Simulation summary

At the r2SCAN level, a film of crystalline Pd₃Mo on Al₂O₃, with 2 O/nm² at the interface (remark: a learned potential made the glass; this method failed its lab check) shows an effective workfunction Φ_eff of 5.030 eV.

At the r2SCAN level, a film of Tl₃Zn on SiO₂ (remark: a learned potential made the glass) shows an effective workfunction Φ_eff of 3.807 eV, a workfunction of the detached gate metal of 3.542 eV and an unrelaxed work of separation of 0.179 J/m2.

According to r2SCAN, a film of crystalline TaAlN₂ on ZrO₂ (remark: a learned potential made the glass; this method failed its lab check) has an effective workfunction Φ_eff of 3.720 eV.

According to r2SCAN, a film of crystalline Hf₃ZrN₄ on HfSiO₄, with 2 O/nm² at the interface (remark: a learned potential made the glass; this method failed its lab check) has an effective workfunction Φ_eff of 4.075 eV.